## zinc-blende AlAs in F-43m
DFT-HSE06 results
calculated minimum direct band gap: 2.602 eV
measured: smallest direct gap 3.14 eV (zincblende, 300 K, transmission)

## Zn4CdMgO6 in P3m1, +1.5% [1-100] uniaxial strain
DFT (LDA) results
calculated minimum direct band gap: 0.252 eV